First-principles data

| compound | space group | functional | cell volume per atom [Å^3/atom] |
|---|---|---|---|
| TaNbO5 | #62 | r2SCAN | 17.8 |